crystal  symmetry  method  result
Ti6PdAs2  P-62m  DFT (r2SCAN)  nearest neighbours (Ti–Pd) 2.51 Å; nearest neighbours (Ti–As) 2.63 Å
Sc5Cu4Au  P4/mmm  DFT (r2SCAN)  energy of formation -0.39 eV per atom
Gd5Pt2In4  Pbam  DFT (r2SCAN)  volume 24.9 Å³ per atom
DySnGe  Cmcm  DFT (r2SCAN)  plasma frequency 5.29 eV; rms Fermi velocity 8.01 ×10⁵ m/s; resistivity times mean free path 15.2 ×10⁻¹⁶ Ω m²; lowest plasma frequency 3.38 eV; highest plasma frequency 6.61 eV; resistivity times mean free path along best axis 10.4 ×10⁻¹⁶ Ω m²
YIr3Zn2  P6/mmm  DFT (r2SCAN)  resistivity times mean free path along worst axis 14.9 ×10⁻¹⁶ Ω m²
lithium aluminum tetrabromide (LiAlBr4)  I-4  r²SCAN+rVV10  mean Bader charge (Li) 0.90 e; mean Bader charge (Al) 2.36 e; mean Bader charge (Br) -0.81 e
SrPtGa2Ge  Imm2  DFT (r2SCAN)  mean Bader charge (Sr) 1.38 e; mean Bader charge (Pt) -1.13 e; mean Bader charge (Ga) 0.09 e; mean Bader charge (Ge) -0.43 e
LiNiOF2  P2_1/c  r²SCAN+U  net moment 0.00 μB per atom
La3Pt2Ga4  C2/m  DFT (r2SCAN)  electrons per atom (filled shells, Ga 4s) 1.1; band centre from the Fermi level (filled shells, Ga 4s) -6.45 eV; electrons per atom (filled shells, Ga 4p) 2.1; band centre from the Fermi level (filled shells, Ga 4p) -2.43 eV
Tl4GeS4  Cc  r²SCAN+rVV10  hole mass (at 7° from the normal to the ab plane) 1.1 m_e; hole mass (along b) 4.7 m_e; hole mass (at 7° from a) 6.3 m_e
LaPdGeSi  Cmcm  DFT (r2SCAN)  colour CIELAB (L*) 75; colour CIELAB (a*) 1; colour CIELAB (b*) 4; colour CIELAB (C*) 4
La3Rh3Ga8  Immm  DFT (r2SCAN)  resistivity times mean free path along worst axis 31.3 ×10⁻¹⁶ Ω m²